Crystal & Space group & System & Method & Remark & Result \\
\hline
low-cristobalite SiO$_{2}$ (101) facet terminated by single silanols at 4.9/nm² & - & O atom (in Cl3H2HfO3Si; bonded to Si and Hf) of the adsorbed product of the step Hf-O-H* + SiCl4 → Hf-O-SiCl3* + HCl (earlier: HfCl4 binds at O-H and loses Cl as HCl, then H2O replaces the grafted group's Cl with OH, releasing HCl (three times)), surface coverage 0.61 nm⁻² & r2SCAN on r2SCAN+rVV10 geometries & the product may have lower forms & ground-state partial charge on O from Bader analysis -1.45 e; final-state Bader charge of O, including the core-hole charge -0.83 e; core-hole-induced increase in the adsorbate's Bader electron count (overestimates CT) 0.14 \\
alpha-aluminum(III) oxide & R$\bar{3}$c, rhombohedral & Mo dopant on an Al site, net charge +3 e & r²SCAN & - & average partial charge from Bader analysis of 3 oxygen atoms 1.8 Å away from the defect center -1.27 e; average partial charge from Bader analysis of 3 oxygen atoms 2.0 Å away from the defect center -1.46 e; q$_{Bader}$(Al) for one atom 2.8 Å from the defect center 2.50 e; average partial charge from Bader analysis of 3 aluminum atoms 2.9 Å away from the defect center 2.51 e; average partial charge from Bader analysis of 3 oxygen atoms 3.2 Å away from the defect center -1.67 e; average partial charge from Bader analysis of 2 aluminum atoms 3.3 Å away from the defect center 2.51 e \\